Simulation summary

## rhombohedral ScZrCoNiAs₂ in R3m, no. 160
r2SCAN results
density: 6.88 g/cm³
energy above competing phases: 37 meV/atom
cohesive energy: 5.12 eV/atom

## cubic AgIn₅S₈ in F-43m, no. 216
r2SCAN results
shear modulus: 22 GPa
Young's modulus: 61 GPa

## cubic Sr₂AlWO₆ in Fm-3m, no. 225
r2SCAN+rVV10 results
density: 6.95 g/cm³
energy above competing phases: 41 meV/atom
cohesive energy: 6.38 eV/atom
states at Fermi level: 0.33 per eV per atom

## tetragonal Ba₆SrBi₃F₈ in P4/mmm, no. 123
r2SCAN+rVV10 results
density: 6.09 g/cm³
energy above competing phases: 9 meV/atom
cohesive energy: 4.85 eV/atom

## triclinic Pb₇Bi₄Te₁₁Se₂ in P-1, no. 2, temperature: 600, bands: hse06, doping: 19
Boltzmann transport at a constant relaxation time (r2SCAN's bands fitted to HSE06's, with spin-orbit coupling) results
Seebeck coefficient with 10¹⁹ holes per cm³ at 600 K from the bands alone: 392 μV/K
conductivity mass with 10¹⁹ holes per cm³ at 600 K: 0.79 mₑ
complexity factor with 10¹⁹ holes per cm³ at 600 K: 1.7
peak power factor with holes at 600 K for 10 fs: 18.1 μW/(cm K²)
peak power factor with holes at 600 K for 10 fs along the best axis: 24.3 μW/(cm K²)
ratio of the best axis's peak power factor with holes at 600 K to the worst axis's at that doping: 1.6

## tetragonal Gd₂Y₂O₄TeF₂ in I4/mmm, no. 139
HSE06 results
formation energy: -3.6 eV/atom

## KAgZnTe2 in Pnma
r2SCAN+rVV10 results
formation energy: -0.6 eV/atom

## monoclinic Ba₃TaNb₅Si₄O₂₆ in Cm, no. 8
HSE06 results
theoretical least direct gap: 4.34 eV

## monoclinic Tl₂ZrSe₃ in P2₁/m, no. 11
r2SCAN results
bulk modulus: 28 GPa

## monoclinic gallium monophosphide in Cm, no. 8
r2SCAN results
formation energy: -0.4 eV/atom
experiment: GaP (sphalerite, F-43m): formation enthalpy = -24.4 kcal/mol (298 K, dissociation pressure)

## AlRhO3 in R-3
r2SCAN results
electronic permittivity by r2SCAN: 5.84

## hexagonal Ni₃Ge(10-12) surface in P6₃/mmc, no. 194, NM calculation
r2SCAN results
surface energy: 2.1 J/m2